- O-covered Mo(110) (0.50 ML, threefold sites, 2×1), C atom (bonded to H and 2 C; one of 4 alike) of intact adsorbed benzotriazole, coverage 0.89 per nm²: r²SCAN on r²SCAN+rVV10 geometries atoms-in-molecules (AIM) charge on C in the ground state 0.11 e, Bader charge of C with the core hole (hole charge included) -1.24 e, increase in the adsorbate's Bader electron population with the core hole (an overestimate of the charge transfer) 0.85, spread of the C 1s initial-state shifts across like atoms (highest minus lowest) 0.26 eV
- bare m-HfO₂(001) surface, C atom (in C5H7O2; bonded to H and 2 C) of reacted acetylacetone (enol) (split into C5H7O2 (on Hf) and H (on O)), coverage 0.95 per nm²: r²SCAN on r²SCAN+rVV10 geometries (remark: the surface is metastable, as it has a lower form; other products may be lower) atoms-in-molecules (AIM) charge on C in the ground state 0.01 e, Bader charge of C with the core hole (hole charge included) -1.29 e, increase in the adsorbate's Bader electron population with the core hole (an overestimate of the charge transfer) 0.17
- (2×2) phase of fcc-site O on Ir(111) at 1/4 ML coverage, C atom (bonded to 3 H and C; one of 2 alike) of intact adsorbed AlMe2(OiPr), coverage 0.98 per nm²: r²SCAN on r²SCAN+rVV10 geometries (remark: at best metastable, as a reacted form is lower) atoms-in-molecules (AIM) charge on C in the ground state 0.03 e, Bader charge of C with the core hole (hole charge included) -1.10 e, increase in the adsorbate's Bader electron population with the core hole (an overestimate of the charge transfer) 0.30
- amorphous SiO₂ surface at a coverage of 4.1 OH per nm², C atom (in a molecule with no bond to the surface; bonded to O and Ru; C-O 1.17 Å, C-Ru 1.86 Å) of intact adsorbed tricarbonyl(1,3-cyclohexadiene)ruthenium, coverage 0.69 per nm²: r²SCAN on r²SCAN+rVV10 geometries (remark: one small patch, and a learned potential made the glass; the surface is metastable, as it has a lower form) atoms-in-molecules (AIM) charge on C in the ground state 0.91 e, Bader charge of C with the core hole (hole charge included) 0.31 e, increase in the adsorbate's Bader electron population with the core hole (an overestimate of the charge transfer) 0.06
- bare TiN(100), C atom (bonded to 2 H, O and C) of intact adsorbed EtOH, coverage 0.86 per nm²: r²SCAN on r²SCAN+rVV10 geometries atoms-in-molecules (AIM) charge on C in the ground state 0.49 e
- Ru(0001), with a quarter layer of O in hcp hollows (2×2), C atom (bonded to 3 H and C) of intact adsorbed BuOH, coverage 0.99 per nm²: r²SCAN on r²SCAN+rVV10 geometries atoms-in-molecules (AIM) charge on C in the ground state 0.03 e
- wurtzite AlN (P63mc), C on Al's site, charge -1, atom: C with 3 N at 1.58 to 1.59 Å and 2 Al at 2.21 to 2.23 Å, part of the defect: r²SCAN QTAIM atomic charge of C in the ground state 0.18 e
- hydroxylated (0001) surface of α-Al₂O₃ with a bridging OH density of 15.3 nm⁻², C atom (in C9H21O3Ti; bonded to H, O and 2 C; one of 3 alike) of the adsorbed product of the step O-H* + Ti(OiPr)4 → O-Ti(OiPr)3* + iPrOH, coverage 0.73 per nm²: r²SCAN on r²SCAN+rVV10 geometries (remark: the product may have lower forms) atoms-in-molecules (AIM) charge on C in the ground state 0.58 e, Bader charge of C with the core hole (hole charge included) -0.53 e, increase in the adsorbate's Bader electron population with the core hole (an overestimate of the charge transfer) 0.15, spread of the C 1s initial-state shifts across like atoms (highest minus lowest) 0.11 eV
- clean NiAl(110) surface, C atom (bonded to 3 H and N; one of 6 alike) of intact adsorbed HfCp(NMe2)3, coverage 1.08 per nm²: r²SCAN on r²SCAN+rVV10 geometries atoms-in-molecules (AIM) charge on C in the ground state 0.26 e, spread of the C 1s initial-state shifts across like atoms (highest minus lowest) 0.47 eV
- bare Co(0001), C atom (in C4H10Ga; bonded to 3 H and C; one of 2 alike) of reacted GaEt3 (split into C4H10Ga (on Co) and C2H5 (on Co)), coverage 1.19 per nm²: r²SCAN on r²SCAN+rVV10 geometries (remark: other products may be lower) atoms-in-molecules (AIM) charge on C in the ground state 0.06 e, Bader charge of C with the core hole (hole charge included) -1.09 e, increase in the adsorbate's Bader electron population with the core hole (an overestimate of the charge transfer) 0.59
- gaseous (1,3-cyclohexadiene)(methylcyclopentadienyl)iridium (Ir(MeCp)(chd)), C atom (bonded to 3 H and C), isolated molecule: r²SCAN on r²SCAN+rVV10 geometries atoms-in-molecules (AIM) charge on C in the ground state 0.03 e, Bader charge of C with the core hole (hole charge included) -1.13 e
- uncovered (111) face of copper, C atom (bonded to 3 H and P; one of 3 alike) of intact adsorbed PMe3, coverage 1.14 per nm²: r²SCAN on r²SCAN+rVV10 geometries atoms-in-molecules (AIM) charge on C in the ground state -0.65 e
- gaseous diisopropylzinc (Zn(iPr)2), C atom (bonded to H, 2 C and Zn; one of 2 alike), isolated molecule: r²SCAN on r²SCAN+rVV10 geometries atoms-in-molecules (AIM) charge on C in the ground state -0.27 e, Bader charge of C with the core hole (hole charge included) -1.11 e
- bare RuAl(110), C atom (bonded to 3 H and Si; one of 2 alike) of intact adsorbed SiMe2(NMe2)2, coverage 1.00 per nm²: r²SCAN on r²SCAN+rVV10 geometries atoms-in-molecules (AIM) charge on C in the ground state -0.84 e, spread of the C 1s initial-state shifts across like atoms (highest minus lowest) 0.10 eV
- 4H-silicon carbide (P6₃mc), boron-fluorine pair (B(Si)–F(C)), 4H polytype, charge +2, on the Si site with 4 C at 1.88 to 1.89 Å and the C site with 4 Si at 1.88 to 1.90 Å, atom: C with 1 B at 1.63 Å and 3 Si at 1.91 to 1.92 Å, 1.6 Å from the defect: r²SCAN QTAIM atomic charge of C in the ground state -2.60 e, change in C Bader charge relative to the perfect crystal 0.13 e
- bare amorphous InGaZnO4, C atom (bonded to H and 2 C; one of 5 alike) of intact adsorbed aniline, coverage 0.86 per nm²: r²SCAN on r²SCAN+rVV10 geometries (remark: one small patch, and a learned potential made the glass) atoms-in-molecules (AIM) charge on C in the ground state 0.01 e, Bader charge of C with the core hole (hole charge included) -1.28 e, increase in the adsorbate's Bader electron population with the core hole (an overestimate of the charge transfer) 0.14, spread of the C 1s initial-state shifts across like atoms (highest minus lowest) 0.22 eV